DFT results

compound & symmetry & system & theory & electronic density of states near the Fermi level (within about 0.2 eV) [states/eV per atom] \\
\hline
YTi2N3 & I4/mmm & at 3 GPa & r2SCAN meta-GGA & 0.396 \\